Computed values

r2SCAN predicts that Zn2Pd3Pr(21-31) (space group P6/mmm, No. 191) has a surface energy σ of 1.34 J m⁻².
HSE06 predicts that magnesium dimolybdate (MgMo2O7) (space group P2_1/c, No. 14) has a HSE06-calculated position of the strongest infrared absorption line of 798 cm^-1, a HSE06 integrated intensity of the strongest infrared band of 1663 km/mol per formula unit, a volume-normalized sum of all IR mode intensities calculated with HSE06 of 45.56 km/mol per Å³, a relative contribution of the most intense peak to the total infrared intensity at the HSE06 level of 22 % and a highest Γ-point phonon frequency without LO–TO splitting (HSE06) of 1064 cm^-1.
HSE06 predicts that Ca5SrO6 (space group C2/m, No. 12) has a magnetic moment per atom of 0.00 μB per atom.
r2SCAN predicts that the (210) surface of LuRuB2 (space group Pnma) has a surface energy σ of 2.32 J m⁻².
r2SCAN gives M'-yttrium tantalate(010) a surface energy σ of 0.81 J m⁻².
r2SCAN+rVV10 gives ReNb2Ta3 (space group Cmmm, No. 65) a density ρ of 14.76 g/cc, a formation energy with respect to competing phases of 25 meV per atom, a cohesive energy of 7.94 eV atom⁻¹ and a total density of states (TDOS) at EF of 0.94 per eV per atom.
HSE06 gives AuLi3S2 (space group Ibam, No. 72) a computed energy band gap of 2.74 eV.
r2SCAN predicts that Ga2MnF6(010) (space group C2/c, No. 15) has a surface energy σ of 0.39 J m⁻².
r2SCAN gives ZnInGeAs3 (space group C2221) a volume of 24.4 A^3/atom.
r2SCAN predicts that wurtzite-derived zinc titanium nitride has a density ρ of 4.90 g/cc, a formation energy with respect to competing phases of -57 meV per atom and a cohesive energy of 4.99 eV atom⁻¹.
r2SCAN gives a (010)-oriented surface of tantalum pentoxide (Ta2O5) (space group Pmmn, No. 59) a surface energy σ of 0.82 J m⁻².
r2SCAN+rVV10 gives In2Hg2Te (space group R-3m, No. 166) a density ρ of 8.98 g/cc, a formation energy with respect to competing phases of 19 meV per atom, a cohesive energy of 2.02 eV atom⁻¹ and a total density of states (TDOS) at EF of 0.29 per eV per atom.
r2SCAN predicts that Sr2La2MgTi3O12 (space group P1) has a magnetic moment per atom of 0.00 μB per atom.
r2SCAN gives Al3VZr2 (space group P6_3/mmc, No. 194) a modulus of rigidity of 91 GPa and a modulus of elasticity of 217 GPa.
HSE06 with spin-orbit coupling gives Al2Sr3N4 (space group Pnna, No. 52) a HSE06 direct–fundamental gap difference including SOC of 0.06 eV and a HSE06 band gap reduction due to spin-orbit coupling of 0.00 eV.
r2SCAN+rVV10 gives Lu2GeTe (space group I4_1/amd, No. 141) a modulus of rigidity of 48 GPa and a modulus of elasticity of 117 GPa.
r2SCAN+rVV10 predicts that SbTeSe4 (space group P-1) has a density ρ of 5.68 g/cc, a formation energy with respect to competing phases of 88 meV per atom and a cohesive energy of 2.72 eV atom⁻¹.
DD-r2SCANH with spin-orbit coupling predicts that HgIn2Se3 (space group Pmma) has a computed energy band gap of 1.29 eV.
r2SCAN predicts that Nb3HfN6 (space group P2_1/m, No. 11) has a volume of 10.9 A^3/atom.
PBEsol gives RhPd2 (space group I4/mmm) a magnetic moment per atom of 0.31 μB per atom.
r2SCAN predicts that Al8NiHo2 (space group P4/mmm, No. 123) has a volume of 17.6 A^3/atom.
r2SCAN+rVV10 gives a (011)-oriented surface of dibarium silicide (Ba2Si) (space group Pnma, No. 62) a surface energy σ of 0.61 J m⁻².
r2SCAN predicts that TiLi2N2(0001) (space group P-3m1, No. 164) has a surface energy σ of 0.37 J m⁻².
r2SCAN gives L12 Ni3Cr a maximum magnetic moment on an individual atom of 2.56 Bohr magnetons, a net magnetization of 0.59 T, a modulus of the electron spin polarization P(EF) of 90 % and an E(lowest non-FM order) − E(FM) of 23 meV per magnetic atom.
the study of doping limits (r2SCAN+rVV10, against HSE06's band edges) gives Cd4MgTe5 (space group I-4m2, No. 119) an n-type pinning energy below the CBM of -0.13 eV and a p-type doping limit relative to the valence band maximum of -0.02 eV.
HSE06 predicts that NaH8BC4O4 (space group C2/c) has a computed minimum vertical gap between the valence and conduction bands of 6.17 eV.
r2SCAN predicts that Mo6CsSe7 (space group R-3, No. 148) has a density ρ of 6.09 g/cc, a formation energy with respect to competing phases of 8 meV per atom, a cohesive energy of 4.48 eV atom⁻¹ and a total density of states (TDOS) at EF of 0.38 per eV per atom. As measured, it has a density of 6.33 g/cm³ (X-ray density from lattice parameters).
r2SCAN gives Sn2CaBa (space group Amm2, No. 38) a density ρ of 4.84 g/cc, a formation energy with respect to competing phases of 41 meV per atom, a cohesive energy of 3.42 eV atom⁻¹ and a total density of states (TDOS) at EF of 0.34 per eV per atom.
r2SCAN gives Ni4Zr2HfSb4 (space group I-42m, No. 121) an enthalpy of formation of -0.71 eV atom⁻¹.
DD-r2SCANH with spin-orbit coupling predicts that NbNaS2 (space group P6_3/mmc, No. 194) has a computed energy band gap of 1.21 eV.
r2SCAN predicts that Ca3Ge4 (space group P6_3/m, No. 176) has a density ρ of 4.11 g/cc, a formation energy with respect to competing phases of 13 meV per atom and a cohesive energy of 3.77 eV atom⁻¹.
r2SCAN gives InIr2Sc (space group P4/mmm, No. 123) an enthalpy of formation of -0.73 eV atom⁻¹.